First-principles data

compound & case & functional & remark & result \\
\hline
unmodified copper (100) & ordered monolayer of the phosphonic acid C8H19O3P (R-PO(OH)2 → RPO3* + H2, R = octyl), 5.26 molecules/nm², 2 per cell & BEEF-vdW on rev-vdW-DF2 geometries & not checked against measurements & ΔE$_{rxn}$ per molecule (vs uncoated surface + gas, negative if favourable) -0.10 eV; work function of the bare surface 4.74 eV \\
bare α-Al$_2$O$_3$(0001) slab & ordered monolayer of the sulfonic acid C6H6O3S (R-SO3H → RSO3* + H*, R = phenyl, H* on a surface anion), 3.41 molecules/nm², 2 per cell & rev-vdW-DF2 & not checked against measurements & ΔE$_{rxn}$ per molecule (vs uncoated surface + gas, negative if favourable) -3.05 eV; area-normalised energy of reaction between the uncoated substrate and the vapour (negative when exothermic) -10.4 eV/nm² \\